compound; space group; case; theory; cell length a [Å]; lattice constant c [Å]; average bond length at the dopant site (4 nearest neighbors) [Å]; relative change in mean atomic volume [%]
Cu3SbSe4; I-42m; P substituting for Sb, 1 in 4; r2SCAN; 5.619; 11.19; 2.329; -2.439